Computed values

HISS gives a complex of one oxygen vacancy and one added hydrogen atom near the boundary between an amorphous Al2O3 film and bixbyite-phase In2O3(001) (0.1 Å from interface 1 on the amorphous Al2O3 side) (remark: one site in one model; the passivant doesn't stay bonded at the defect; the same calculation in HSE06 missed its lab check) a transition level above valence band of bixbyite In2O3 (+3/+1) of 3.01 eV.